First-principles data

When a sheet of MoTe2 (two layers, turned 180°, Te over a hollow) is calculated with rev-vdW-DF2, the interlayer binding energy of the bilayer is 0.299 J/m². We ran PET-MAD-S 1.6+D3(BJ) (machine-learned potential) on an atomically thin sheet of Ga1 S1 (bilayer, 180° twist, S on top of S) and found that its interlayer binding energy of the bilayer is 0.171 J/m². We ran PBE+D3(BJ) on a sheet of InGaSTe (two layers, turned 180°, S over Te) and found that its interlayer binding energy of the bilayer is 0.186 J/m². We ran SevenNet-l3i5+D3(BJ) (machine-learned potential) on a sheet of SnS2 (two layers, turned 180°, S over S) and found that its interlayer binding energy of the bilayer is 0.207 J/m². When an atomically thin sheet of Cd1 I2 (two monolayers in the same orientation, iodine above iodine) is calculated with PBE+D3(BJ), the interlayer binding energy of the bilayer is 0.136 J/m². We ran PBE+D3(BJ) on a sheet of InGaTe2 (two layers, turned 180°, Te over Ga) and found that its interlayer binding energy of the bilayer is 0.302 J/m². When a sheet of SnSSe (two layers, turned 180°, Se over Se) is calculated with PET-OMat-S+D3(BJ) (machine-learned potential), the interlayer binding energy of the bilayer is 0.324 J/m². When a sheet of SbNbC2 (two layers, turned 180°, Sb over C) is calculated with DFT-LDA, the interlayer binding energy of the bilayer is 0.108 J/m². When an atomically thin sheet of In1 S1 Sc1 Te2 (bilayer, parallel stacking, S over In) is calculated with PBE+D3(BJ), the interlayer binding energy of the bilayer is 0.352 J/m². We ran PET-OMAD-S+D3(BJ) (machine-learned potential) on an atomically thin sheet of In1 Se1 (bilayer, 180° twist, Se on top of Se) and found that its interlayer binding energy of the bilayer is 0.322 J/m². When a sheet of BiSbSe2Te (two layers, turned 180°, Se over Se) is calculated with MACE-MPA-0+D3(BJ) (machine-learned potential), the interlayer binding energy of the bilayer is 0.203 J/m². We ran PBE+D3(BJ) on an atomically thin sheet of Hf1 S1 Se1 (bilayer, 180° twist, S on top of S) and found that its interlayer binding energy of the bilayer is 0.365 J/m².